Simulation summary

Compound & Space group & System & Functional & Remark & Result \\
\hline
Ga3TeSe2 & Cm & -3.6% biaxial strain in the (001) plane & PBE+D3(BJ) & - & volume per atom 24.8 Å³ per atom \\
Pt2SSe3 & P1 & - & PBE+D3(BJ) & - & D$_{calc}$ 9.528 g/cc; average nearest-neighbor distance 2.469 angstrom \\
NiAg & #187 & - & PBE & doubtful & DOS near E$_F$ (about ±0.2 eV) 1.047 states/eV per atom; spin polarization near E$_F$ -37.71 %; highest spin magnetic moment among all atomic sites 0.195 Bohr magnetons \\
thiospinel CuIr$_2$S$_4$ & #227 & - & rVV10 & doubtful: it includes the strain energy of another functional's geometry & E$_{form}$ -0.46 eV per atom \\